Task: estimate the r2SCAN meta-GGA result for Sn6S5 in C2/m (+1.6% uniaxial strain along [001], other dimensions held).
Answer: avg. NN distance rNN 2.664 Å, minimum first-shell distance around S 2.635 Å and longest S bond length in the first coordination shell 3.381 Å

Q: What does r2SCAN meta-GGA give for intermetallic Na3Ag3Bi2 in R-3m?
A: The volume per atom is 26.6 Å³ per atom.

Q: What does LDA (VWN) give for TaMo2C2 (tantalum molybdenum carbide) in R-3m?
A: The density of states N(E) averaged over approximately EF ± 0.2 eV is 0.486 states/eV per atom.

Task: estimate the DSH result for Ca2H3Br in P-3m1 (-0.8% uniaxial strain along [0001]).
Answer: calculated smallest valence-to-conduction band gap at the same k-point 3.439 eV

Q: What does PET-OMat-S (machine-learned potential) give for Ti2Ag3 in P4/nmm (remark: without LO-TO splitting)?
A: The highest optical phonon frequency at Γ is 269 cm^-1.

Task: estimate the TASK result for C7H5N (phenyl cyanide) in Pc.
Answer: calculated band gap Eg 4.21 eV

Q: What does PBE0 give for C26H34N4 in P-1 (pressure: 3 GPa)?
A: The calculated smallest valence-to-conduction band gap at the same k-point is 2.829 eV.

Task: estimate the HISS result for Ga2Al2As3Sb in P3m1.
Answer: c13 31.89 GPa, c33 162.6 GPa, c44 37.38 GPa, Poisson's ratio (Voigt–Reuss–Hill average) 0.244, Vickers hardness HV from an empirical formula 6.892 GPa and longitudinal sound velocity vl (polycrystalline) 5.366 km s⁻¹